Simulation summary

With r2SCAN+rVV10, we obtain for NiIr3 [I4/mmm] a density ρ of 19.83 g cm⁻³, an energy relative to the most stable decomposition products of 22 meV per atom, an E_coh per atom of 6.91 eV/atom and a density of states at the Fermi level of 0.99 per eV per atom.
Calculations on K6CdTe4 [P63mc, No. 186] with r2SCAN+rVV10 yield a density ρ of 3.29 g cm⁻³, an energy relative to the most stable decomposition products of -29 meV per atom and an E_coh per atom of 2.69 eV/atom.
With r2SCAN+U, we obtain for Li4Ni3Mn3W2O16 [Cm, No. 8] a density ρ of 5.77 g cm⁻³ and an energy relative to the most stable decomposition products of 40 meV per atom.
With r²SCAN, we obtain for ilmenite-type ZnSnO3 [R-3] a density ρ of 6.76 g cm⁻³, an energy relative to the most stable decomposition products of 55 meV per atom and an E_coh per atom of 4.37 eV/atom.
In the lab, RhO2 (P42/mnm) shows a density of 7.2 g/cm³ (tetragonal, 298 K). Calculations on RhO2 [P42/mnm] with r²SCAN yield a density ρ of 7.18 g cm⁻³, an E_coh per atom of 4.66 eV/atom and a density of states at the Fermi level of 0.436 per eV per atom.
With r²SCAN, we obtain for IrSi7O16 [C2, No. 5] a density ρ of 2.91 g cm⁻³, an energy relative to the most stable decomposition products of 124 meV per atom and an E_coh per atom of 6.19 eV/atom.
When MoS2 (R3m) is measured, the density is 5.0098 g/cm³ (3R, single crystal). When MoS2 (P63/mmc) is measured, the cohesive energy is 5.18 eV per atom. Calculations on rhombohedral molybdenum disulfide with r2SCAN+rVV10 yield a density ρ of 4.91 g cm⁻³, an energy relative to the most stable decomposition products of -258 meV per atom and an E_coh per atom of 5.04 eV/atom.
Calculations on K3SbO4 [P2/c, No. 13] with r²SCAN yield a density ρ of 3.88 g cm⁻³, an energy relative to the most stable decomposition products of 37 meV per atom and an E_coh per atom of 3.76 eV/atom.
Calculations on Zn2Ge2AsP3 [C2] with r²SCAN yield a density ρ of 4.49 g cm⁻³, an energy relative to the most stable decomposition products of 4 meV per atom and an E_coh per atom of 3.24 eV/atom.
Calculations on YZrNi8B2 [P6/mmm, No. 191] with r²SCAN yield a density ρ of 7.86 g cm⁻³, an energy relative to the most stable decomposition products of 17 meV per atom, an E_coh per atom of 5.40 eV/atom and a density of states at the Fermi level of 0.50 per eV per atom.
Calculations on ErNiSi3 [Cmmm, No. 65] with r²SCAN yield a density ρ of 6.47 g cm⁻³, an energy relative to the most stable decomposition products of -15 meV per atom and a density of states at the Fermi level of 0.24 per eV per atom.
Calculations on Ni3AlO6 [P21/m, No. 11] with r²SCAN yield a density ρ of 5.16 g cm⁻³ and an E_coh per atom of 5.00 eV/atom.
Calculations on PdSn3 [Cmce, No. 64] with PBEsol yield a density ρ of 8.57 g cm⁻³, an energy relative to the most stable decomposition products of 0 meV per atom and a density of states at the Fermi level of 0.41 per eV per atom.
With r2SCAN+rVV10, we obtain for TaNb2W2 [I4/mmm, No. 139] a density ρ of 14.44 g cm⁻³, an energy relative to the most stable decomposition products of 16 meV per atom, an E_coh per atom of 7.75 eV/atom and a density of states at the Fermi level of 0.87 per eV per atom.
In experiments on SrLaGa3O7 (P-421m), the density is 5.25 g/cm³ (single crystal, 298 K, approximate, pink Er-doped crystal, specific gravity). With r²SCAN, we obtain for SrLaGa3O7 [Cmm2, No. 35] a density ρ of 5.25 g cm⁻³, an energy relative to the most stable decomposition products of -12 meV per atom and an E_coh per atom of 5.50 eV/atom.
Calculations on BaVTeO6 [P-31c, No. 163] with r2SCAN+U yield a density ρ of 5.09 g cm⁻³ and an energy relative to the most stable decomposition products of 27 meV per atom.
With r²SCAN, we obtain for Rb2NbF6 [P-3m1] a density ρ of 4.15 g cm⁻³, an energy relative to the most stable decomposition products of -4 meV per atom and an E_coh per atom of 4.73 eV/atom.
Calculations on Ba12Ga3O4 [Im-3, No. 204] with r2SCAN+rVV10 yield a density ρ of 5.03 g cm⁻³, an energy relative to the most stable decomposition products of 23 meV per atom, an E_coh per atom of 3.83 eV/atom and a density of states at the Fermi level of 0.44 per eV per atom.
Experimentally, SnO2 (P42/mnm) has a density of 6.85 g/cm³ (tetragonal, 298 K). Calculations on rutile SnO2 [P42/mnm] with rev-vdW-DF2 yield a density ρ of 6.75 g cm⁻³ and an energy relative to the most stable decomposition products of -444 meV per atom.
With r²SCAN, we obtain for Ca23Hf4MoO32 [Cmmm, No. 65] a density ρ of 4.35 g cm⁻³, an energy relative to the most stable decomposition products of 57 meV per atom and an E_coh per atom of 6.09 eV/atom.
With r²SCAN, we obtain for LiHfGe [I4/mmm] a density ρ of 8.28 g cm⁻³, an energy relative to the most stable decomposition products of 22 meV per atom, an E_coh per atom of 4.51 eV/atom and a density of states at the Fermi level of 0.33 per eV per atom.
In the lab, ZnP2O6 (amorphous) shows a density of 2.88 g/cm³ (melt-quenched glass). Calculations on alpha-zinc metaphosphate [C2/c, No. 15] with r²SCAN yield a density ρ of 3.63 g cm⁻³, an energy relative to the most stable decomposition products of -37 meV per atom and an E_coh per atom of 5.01 eV/atom.
Calculations on Ti16Sn3WO40 [P1, No. 1] with r²SCAN yield a density ρ of 5.01 g cm⁻³, an energy relative to the most stable decomposition products of 36 meV per atom, an E_coh per atom of 6.45 eV/atom and a density of states at the Fermi level of 0.12 per eV per atom.
With r2SCAN+rVV10, we obtain for Cr3Au5 [Cmmm] a density ρ of 14.48 g cm⁻³, an energy relative to the most stable decomposition products of 12 meV per atom, an E_coh per atom of 3.89 eV/atom and a density of states at the Fermi level of 0.21 per eV per atom.
Calculations on Li3Rh2Bi2 [R3m] with r²SCAN yield a density ρ of 8.57 g cm⁻³, an energy relative to the most stable decomposition products of 83 meV per atom, an E_coh per atom of 3.25 eV/atom and a density of states at the Fermi level of 0.54 per eV per atom.
Calculations on MgCd24Be7Se32 [P-43m, No. 215] with r2SCAN+rVV10 yield a density ρ of 5.42 g cm⁻³, an energy relative to the most stable decomposition products of 34 meV per atom and an E_coh per atom of 3.06 eV/atom.
Calculations on Fe3Ni5 [I4/mmm, No. 139] with r²SCAN yield a density ρ of 8.69 g cm⁻³, an energy relative to the most stable decomposition products of 5 meV per atom, an E_coh per atom of 4.77 eV/atom and a density of states at the Fermi level of 0.53 per eV per atom.
Calculations on Sc2Zr3N4 [P-3m1, No. 164] with r2SCAN+rVV10 yield a density ρ of 5.93 g cm⁻³, an energy relative to the most stable decomposition products of 36 meV per atom, an E_coh per atom of 6.98 eV/atom and a density of states at the Fermi level of 0.22 per eV per atom.
Calculations on Ba2Pd7 [R-3m, No. 166] with r²SCAN yield a density ρ of 9.38 g cm⁻³, an energy relative to the most stable decomposition products of -2 meV per atom, an E_coh per atom of 4.11 eV/atom and a density of states at the Fermi level of 0.73 per eV per atom.
Calculations on Sr3Ge2O7 [I4/mmm, No. 139] (no spin) with r²SCAN yield a density ρ of 5.93 g cm⁻³ and an E_coh per atom of 5.33 eV/atom.
Calculations on RuIr2 [P-3m1] with r²SCAN yield a density ρ of 19.24 g cm⁻³, an energy relative to the most stable decomposition products of 21 meV per atom, an E_coh per atom of 6.85 eV/atom and a density of states at the Fermi level of 0.89 per eV per atom.
With rev-vdW-DF2, we obtain for HfSn15H64 [P1, No. 1] a density ρ of 2.69 g cm⁻³ and an energy relative to the most stable decomposition products of 289 meV per atom.